First-principles data

crystal; space group; system; functional; remark; result
NH2NH adsorbed on Mo(321) precovered with 7.2 Cl per nm²; -; 1.11 nm² cell; r²SCAN+rVV10//rev-vdW-DF2; the same calculation in rev-vdW-DF2 missed its lab check on clean surfaces; "formation energy relative to NH3(g) and H2(g) 0.20 eV; adsorption energy penalty vs. the clean surface (positive = weaker binding) 0.55 eV"
bare (110) surface of NiAl; -; ordered monolayer of the phosphonic acid C11H23O3P (R-PO(OH)2 → RPO3H* + ½ H2, R = undec-10-enyl), 3.46 molecules per nm², 2 per cell; r²SCAN+rVV10 on rev-vdW-DF2 geometries; "this kind of calculation missed its lab check; such changes were mostly too negative"; coating-induced work function change -1.53 eV
SiGe (F-43m) with 6.25% of the Si atoms replaced by Cd (1.5×10²¹ cm⁻³); -; ordered alloy, periodic array of neutral dopants, at the undoped r2SCAN lattice, no spin-orbit coupling; HSE06 on r²SCAN geometries; not checked against measurements; "energy of the lowest VBM-derived level in the doped crystal relative to the undoped VBM -0.759 eV; spectral weight of the lowest VBM-derived level 26 %; energy shift upon doping of the second-lowest component of the split valence band maximum 0.566 eV; spectral weight (SW) of the second lowest of the levels split from the top of the valence band 70 %"
c-indium oxide; -; Tc substitutional on In, charge +2, spin 1, on the In site with 6 O at a mean 2.19 Å, about C2 symmetry, nucleus: In with 6 O at 2.12 to 2.31 Å, 3.38 Å from the atom with the most spin, mean of 2 alike; r²SCAN on HSE06 geometries; the isotropic part lacks core polarization; "isotropic part of the ¹¹⁵In hyperfine interaction 84.3 MHz; axial component of the ¹¹⁵In hyperfine tensor, (A∥ − a_iso)/2 2.88 MHz"
SiOCN glass (H atomic fraction 11%, model stoichiometry Si40O40N18C10H14); -; reaction Si-O + HBr → Si-Br + H-O of one molecule with one Si-O bond, at one 1.62 Å bond picked as typical, with the attacked Si bonded to 3 O and 1 N, and the leaving O to 2 Si at an angle of 120° to the bond; PBE0-D3(BJ) on r²SCAN+rVV10 geometries; "the glass is a bond-switching model; the highest of 2 saddles; the attacked bond doesn't fully break; the search may have missed a lower form"; calculated zone-center band gap of the transition-state supercell 6.55 eV
vacuum-separated ZrO2 (-111) slab containing 6 cation layers and constructed from the monoclinic structure (space group P21/c); -; with 2 H2O taken up on each face, doped with 1 Sr for Zr and 1 O vacancy per 44 Å² cell, dopants in the outermost cation layer; r²SCAN+rVV10; "this method missed its lab check; includes a lasting rearrangement of the host"; Sr segregation energy relative to the central layer of the film, negative for favorable segregation -2.150 eV per Sr
amorphous SiO2 with 4.1 OH per nm²; -; "reaction O-H* + O-GeI3* → (O)2GeI2* + HI (later ligand exchange; following O-H* + GeI4 → O-GeI3* + HI; the grafted Ge is bonded to one O of the surface), 1.45 nm² cell"; rev-vdW-DF2//r²SCAN+rVV10; "not checked against measurements; one patch of a glass that a learned potential made"; "reaction energy including product desorption 1.07 eV; reaction energy with products still adsorbed 0.78 eV; energy required to desorb the gaseous product 0.29 eV"
Ni2Al3; P-3m1; In migration by the vacancy mechanism, starting from In on Ni's site and a vacancy of Ni, whose lowest pair has In moved to Al's site; RPBE on r²SCAN geometries; "not checked against measurements; the host rearranges differently round the pair and the lone vacancy"; solute–vacancy binding enthalpy at 0 K (positive when the pair is bound) 0.89 eV
interface model of orthorhombic Hf0.5Zr0.5O2(100) on a-SiO2; -; "O atom (bonded to 2 Hf at 2.05 to 2.59 Å and 2 Zr at 2.08 to 2.12 Å; 2.8 Å from the defect's centre; 2.9 Å into the orthorhombic Hf0.5Zr0.5O2 from the interface) at an O vacancy (charge 0; 4.5 Å into the orthorhombic Hf0.5Zr0.5O2 from the interface) in a stack"; HSE06 ΔSCF; "atoms' shifts narrowly missed their lab check; one small model of the interface; the alloy is an ordered stand-in"; chemical shift of the O 1s line relative to its mean in defect-free orthorhombic Hf0.5Zr0.5O2 0.10 eV
amorphous In-Zn oxide (In:Zn = 1:2); -; "O atom (neighbours Zn at 1.99 Å (which has 4 O), Zn at 2.09 Å (4 O), In at 2.10 Å (5 O), In at 2.25 Å (6 O); 1.68 Å from the defect) at an O vacancy (charge +2; the missing O was bonded to 2 In and 2 Zn; nearest metals Zn at 1.9 Å, In at 1.9 Å, Zn at 2.0 Å, In at 2.5 Å and Zn at 3.0 Å)"; r²SCAN ΔSCF; "not checked against measurements; a learned potential made the glass; without the cell's charged background, about 0.2 eV higher per unit of positive charge"; O 1s BE shift vs. mean O BE of the defect-free film 0.48 eV
wurtzite gallium nitride; -; Al substitutional on Ga neighboring Be in an interstitial position, charge +2, Cs symmetry, local vibrational mode: the 10th highest of 10 found about its light atoms, in a phonon gap; r²SCAN; "its lab check passed, but had no case like this; further local modes may be missing"; wave number within the harmonic approximation 351 cm^-1
ZrSiO4; I41/amd; La on Zr's site, charge +1, spin 1, about C1 symmetry, nucleus: Zr with 8 O at 2.05 to 2.31 Å, 2.11 Å from the atom with the most spin; DD-PBE0 on HSE06 geometries; "the defect's images may have set the spin's place; the isotropic part lacks core polarization"; ⁹¹Zr anisotropic hyperfine coupling constant b (A∥ = a + 2b) 0.23 MHz